{"formula": "AlN", "sg": "P63mc", "case": "ordered alloy with P on 1 of 8 N sites, wurtzite structure, neutral Al8N7P cell of symmetry P3m1, in shear on (10-10) along [-12-10], other stresses relaxed", "xc": "r²SCAN", "shear stress (true) at 1.4% applied shear strain [GPa]": 1.54, "shear stress (true) at 3.5% applied shear strain [GPa]": 3.81, "shear stress (true) at 7% applied shear strain [GPa]": 7.37, "shear stress (true) at 10.5% applied shear strain [GPa]": 10.5, "shear stress (true) at 14% applied shear strain [GPa]": 12.8, "shear stress (true) at 17.5% applied shear strain [GPa]": 13.9}